DFT results

According to PBEsol, the (010) surface plane of PdNiSi2 (palladium nickel silicide) (Pmn21, No. 31) (5.4 Å film) has a work function Φ of 4.98 eV.
According to PBE, the (010) surface plane of TiNbSi4 (titanium niobium silicide) (Amm2, No. 38) (5.3 Å film) has a work function Φ of 4.71 eV.
At the r²SCAN level, the Heusler TiFe2Sn(110) surface (Fm-3m, No. 225) (6.3 Å film) (remark: doubtful) shows a work function Φ of 4.34 eV.
At the RPBE level, a sheet of NbW2S3Se3 shows a work function Φ of 5.34 eV.
According to PBE, a (11-20)-oriented film of arsenic (about 10 Å thick) has a work function Φ of 4.74 eV.
According to PBEsol, the (010) surface plane of Fe3NiSi2 (iron nickel silicide) (Amm2, No. 38) (5.8 Å film) has a work function Φ of 4.76 eV.
According to PBEsol, a (0001)-oriented film of silver (about 7 Å thick, with Au for the outermost Ag) has a work function Φ of 5.01 eV.
At the PBEsol level, the hcp copper(0001) surface (P63/mmc, No. 194) (6.2 Å film) shows a work function Φ of 4.85 eV. In the lab, Cu (Fm-3m) shows a work function of 4.6 eV (approximate value).
According to PBEsol, the intermetallic PdInSn2(11-20) surface (P-3m1, No. 164) (4.5 Å film) has a work function Φ of 4.43 eV.
At the PBE level, the (101) surface plane of SrNi2Ge2 (strontium nickel germanide) (I4/mmm, No. 139) (11.5 Å film) shows a work function Φ of 4.17 eV.
According to optB88-vdW, the intermetallic YTi2Ga4(101) surface (I4/mmm, No. 139) (12.5 Å film) has a work function Φ of 4.39 eV.
At the r²SCAN level, the MoAlB MAB phase(001) surface (Cmcm, No. 63) (6.2 Å film) shows a work function Φ of 4.42 eV.
According to PBEsol, the (110) surface of V2WTi (Fm-3m) (6.5 Å film) has a work function Φ of 4.75 eV.
According to PBE, the (110) surface of SrCa (P4/mmm) (17.3 Å film) has a work function Φ of 2.59 eV.
According to PBE+D3(BJ), a two-dimensional structure of TiSnS4 (titanium tin sulfide) (C2/m, No. 12) (2 layers) has a work function Φ of 6.32 eV.
At the LDA level, the (100) surface plane of SrPtGe3 (strontium platinum germanide) (I4mm, No. 107) (4.5 Å film) shows a work function Φ of 4.28 eV.
According to LDA, the Ni2GeSi(010) surface (P21/m, No. 11) (10.1 Å film) has a work function Φ of 5.00 eV.
According to PBE, the intermetallic NbWMo(100) surface (Fmm2, No. 42) (6.3 Å film) has a work function Φ of 3.39 eV.
At the PBEsol level, the CrB-type niobium monoboride(001) surface (6.3 Å film) shows a work function Φ of 3.61 eV. When NbB (Cmcm) is measured, the work function is 3.61 eV (298 K).
According to WC, the NiAs-type chromium monotelluride(11-20) surface (6.2 Å film) has a work function Φ of 4.31 eV.
At the PBEsol level, the indium bismuthide(100) surface (P4/nmm, No. 129) (9.8 Å film) shows a work function Φ of 4.06 eV.
According to r²SCAN, the zeta-Fe2N-type ditungsten carbide(010) surface (6.0 Å film) has a work function Φ of 4.37 eV. Experiment gives W2C (phase not stated) a work function of 4.58 eV (thermionic emission).
At the LDA level, the intermetallic Au3Zn(111) surface (Pm-3m, No. 221) (11.6 Å film) shows a work function Φ of 5.25 eV.
According to RPBE, the L12 Pt3Al(111) surface (8.9 Å film) has a work function Φ of 5.00 eV.